Simulation summary

Task: estimate the r2SCAN+rVV10 result for LaY4Sb5 [Immm].
Answer: electrons per atom (filled shells, La 5d) 2.1, electrons per atom (filled shells, La 4f) 0.2, band centre from the Fermi level (filled shells, La 4f) -1.43 eV, electrons per atom (filled shells, Y 4d) 1.9, electrons per atom (filled shells, Sb 5s) 1.5 and band centre from the Fermi level (filled shells, Sb 5s) -8.96 eV

Q: What does r²SCAN give for Co2Pd4As3 [Amm2]?
A: The electrons per atom (filled shells, Co 3d) is 8.0, the band centre from the Fermi level (filled shells, Co 3d) is -1.74 eV, the electrons per atom (filled shells, Pd 4d) is 9.2, the band centre from the Fermi level (filled shells, Pd 4d) is -3.55 eV, the electrons per atom (filled shells, As 4s) is 1.6 and the band centre from the Fermi level (filled shells, As 4s) is -12.58 eV.